[DFT-r2SCAN] V₃FeRh₂ (Cmmm, No. 65): cell volume per atom = 13 Å^3/atom
[DFT-r2SCAN] Bi₂ScGaO₆ (P2₁/c, No. 14): Sc quadrupolar coupling constant CQ (absolute value) = 3.12 MHz, highest zero-field quadrupole resonance frequency of the Sc nuclei = 0.634 MHz, EFG Vzz (Ga) = -0.46 ×10²¹ V/m², asymmetry parameter η of the Ga EFG tensor = 1, Ga quadrupolar coupling constant CQ (absolute value) = 1.90 MHz, highest zero-field quadrupole resonance frequency of the Ga nuclei = 1.09 MHz